O-covered Ir(111) (0.25 ML, fcc sites, 2×2), surface Ir atom (bonded to 9 Ir, and to O of the adsorbate; 1.2 Å below the adsorbate-free surface's top heavy atom; one of 2 alike) beside reacted EtCOOH (split into C3H5O (on Ir and O) and OH (on Ir)), adsorbate coverage of 0.98 per nm² by r2SCAN+rVV10 (remark: other products may be lower) → shortest bond length Ir-Ir 2.68 Å, longest bond length Ir-Ir 2.75 Å, bond length Ir-O (to the adsorbate) 1.97 Å